DFT results

Calculations on MoH* dissociation to Mo* and H* on the Si-terminated Mo5Si3(110) surface with rev-vdW-DF2 (remark: this method missed its lab check; the saddle has no imaginary mode on a rigid slab; DFT didn't follow the whole path; the top lies below the separated reactants or products) yield an energy barrier for the surface reaction from the adsorbed initial state of 0.02 eV.